Computed values

LaAgGa2Al (space group I-4m2) was studied in PBEsol+SOC, where its near-Fermi-level density of states (DOS, window half-width ≈ 0.2 eV) equals 0.257 states/eV per atom. Au3BaSi (space group R3m) was studied in BEEF-vdW, where its near-Fermi-level density of states (DOS, window half-width ≈ 0.2 eV) equals 0.336 states/eV per atom.